Simulation summary

TiZnBi (I4/mmm); PET-OMat-S (machine-learned potential) (remark: without LO-TO splitting); top zone-centre optical mode 235 cm-1
Cu4Al3 (Immm); r2SCAN; average DOS within approximately ±0.2 eV of the Fermi level 0.181 states/eV per atom
Cs2SiS3 (C2/m); PET-MAD-S 1.6 (machine-learned potential); mean atomic volume 33.7 Å³ per atom
SrCaLa2Pt8 (C2/m); PBEsol; average DOS within approximately ±0.4 eV of the Fermi level 0.653 states/eV per atom; modulus of rigidity (Hill average) 25.42 GPa; Hill-averaged Young's modulus 70.65 GPa; ω_max(Γ) of the simulation cell 203.8 cm-1; mixing enthalpy with respect to Immm CaLaPt4 and Immm SrLaPt4 2.686 meV atom⁻¹; Poisson's ratio (Hill) 0.389
Ta2AlCo5 (C222), +2.4% uniaxial strain along [100]; LDA; calculated band gap E_g 0.00 eV
MgTaRh2 (Fm-3m); r2SCAN+rVV10 (remark: doubtful: it includes the strain energy of another functional's geometry); heat of formation -0.59 eV/atom
Ag2TlInI4 (P2/m), on the lattice of Na2TlInI4; HSE06; calculated E_g (direct) 2.579 eV
CsAlTe2 (C2); SOGGA; directional harmonic mean hole mass ⟨1/m_h*⟩⁻¹ 0.929 m_0
LiZrRhSi (F-43m); PBEsol+DMFT; largest long-lived d-shell local moment in the paramagnetic state 0.034 μ_B; largest instantaneous d-shell magnetic moment 1.209 μ_B
CoCu3Al2 (Cmmm); r2SCAN+rVV10; heat of formation -0.15 eV/atom
YTaN2O (Ima2); PBEsol; bulk modulus B_0 224 GPa
Ca2AsSb2 (Immm); MACE-MPA-0 (machine-learned potential); lowest optical phonon frequency at Γ (imaginary shown as negative) 63.16 cm-1